Computed values

PBEsol predicts that AgCo4Ni3 (P3m1) (-2.25% biaxial strain in the (0001) plane, other dimensions held) has a magnetic moment of 1.02 μB per atom. r2SCAN gives tetragonal RuPt₆Ni (P4/mmm) a magnetic moment of 0.62 μB per atom. HSE06 gives Cr2Pd3Pt3 (Fmmm) (remark: not the ground state) a magnetic moment of 0.14 μB per atom. HSE06 gives tetragonal YMnFeGe₂ (I-4m2) (under biaxial strain of +1.5% in the (001) plane) a magnetic moment of 1.19 μB per atom.